Simulation summary

Crystal & Symmetry & Case & Theory & E$_{surf}$ [J m-2] \\
\hline
ZrTiO4 & Pc & (010) surface, 5.0 Å film & PET-OMat-S (machine-learned potential) & 0.66 \\
RuPd$_{2}$NiGe$_{2}$ & P4/nmm & (100) face, thickness t = 7.3 Å & SevenNet-0 (machine-learned potential) & 1.33 \\
Co$_{5}$Ni & P2/m & (001) face, thickness t = 18.0 Å & SevenNet-l3i5 (machine-learned potential) & 1.98 \\
Ba2N & R-3m & (11-20) surface, 5.9 Å film & PET-OMat-S (machine-learned potential) & 0.26 \\